First-principles data

Sc₂PdGa₂ in P4/mbm; hybrid DFT (HSE06); bulk modulus K 100 GPa
TiAgNiGa in F4̄3m; LAK; enthalpy of formation -0.09 eV per atom
Hf₅TaSiC₃ in P3m1; hybrid DFT (HSE06) (remark: doubtful: it includes the strain energy of another functional's geometry); enthalpy of formation -0.59 eV per atom
Hf₃RhCo₄Ir₄ in P2/m; PET-OMat-S (machine-learned potential); wavenumber of the lowest-lying optical phonon at the Brillouin zone centre (negative if imaginary) 69.71 1/cm
BaYPd₄ in F4̄3m; DFT (r2SCAN); mean density of states in a window of roughly ±0.2 eV centred on E_F 0.593 states/eV per atom
PbCdSSe in Cm; PBEsol0; calculated direct band gap 2.303 eV
Y₅O₇ in C2/m, +3% uniaxial strain along [010]; PET-OMat-S (machine-learned potential); strain energy per atom 6.902 meV/atom; uniaxial tensile stress (negative in compression) 5.225 GPa
Mg₃MnN₂O in P4/mmm; CHGNet 0.3.0 (machine-learned potential); bulk modulus K 94 GPa
Sc₄PAsBi₂ in P2/m; DFT-PBEsol; enthalpy of formation -1.08 eV per atom
Mg₄Zn₄S₇Se in P3m1, +3% biaxial strain in the (10-10) plane, other dimensions held; DFT-PBEsol; strain energy per atom 16.30 meV/atom; average in-plane normal stress (+ tensile, − compressive) 3.991 GPa
Hf4Ti2SiGe3 in Amm2, +2.4% uniaxial strain along [100]; hybrid DFT (HSE06); mean density of states in a window of roughly ±0.2 eV centred on E_F 0.586 states/eV per atom; strain energy per atom 6.010 meV/atom; uniaxial tensile stress (negative in compression) 4.348 GPa
SiCl₃ in R3̄; rev-vdW-DF2 (remark: doubtful); electron band mass 1.48 m₀
Si₃As₄ in P4̄3m; DFT-PBEsol (remark: without LO-TO splitting); highest optical phonon frequency at Γ 423 1/cm
CdHg2Zn2Se5 in R3m; SevenNet-l3i5 (machine-learned potential); volume 27.7 Å³ per atom
Ta₃NbO₁₀ in Cm, at 8 GPa; TM (remark: doubtful); hole effective mass (harmonic mean over directions) 2.671 m₀
La₂SiO₅ (lanthanum oxyorthosilicate) in C2/c, +3% biaxial strain in the (001) plane; PET-OMat-S (machine-learned potential); strain energy per atom 13.94 meV/atom; average in-plane normal stress (+ tensile, − compressive) 4.468 GPa
SrCoMgGa2 in P4/mmm; MACE-MPA-0 (machine-learned potential); enthalpy of formation -0.27 eV per atom
Nb3Ag in P4/nmm; PET-OMat-S (machine-learned potential); wavenumber of the lowest-lying optical phonon at the Brillouin zone centre (negative if imaginary) 33.97 1/cm
KTi2F7 in Cmmm; hybrid DFT (HSE06); highest spin moment of any atom 0.803 μ_B
Ti₂WCr₃ in P4/mmm; vdW-DF-cx; net magnetic moment μ 0.23 μ_B/atom
SnGe in P2₁; PET-OMAD-S (machine-learned potential); volume 24.9 Å³ per atom
Cs₂AlInC₄O₁₂ in P1̄; SevenNet-0 (machine-learned potential); enthalpy of formation -1.80 eV per atom
MnBO₃ in R3̄c; DFT-PBEsol; volume 8.9 Å³ per atom
C₂Cl₄N₃As in Cmcm, on the lattice of C2Cl4N3P; rVV10; calculated direct band gap 2.372 eV